DFT results

Q: What does r2SCAN meta-GGA give for monoclinic Hf1 Mo1 O5(010) surface (Cm) (9.6 Å film)?
A: The ionization potential is 7.2 eV.

Task: estimate the PET-MAD-S 1.6 (machine-learned potential) result for monoclinic Cd2 Ga1 In3 S8 (C2).
Answer: bulk modulus B0 35 GPa

Task: estimate the DFT (PBE) result for a (100) slab of Pd1 Sn1 (about 9 Å thick, with Ge for the outermost Sn).
Answer: average distance from each atom to its closest neighbor 2.640 Å, thickness d from the bottommost to the topmost atom 7.826 Å and separation between a replacement atom and the closest atom in the rest of the thin film 2.566 Å

Q: What does DFT (PBEsol) give for HfZrGe2O8 (I-4m2)?
A: The mh* (harmonic average over directions) is 2.357 mₑ.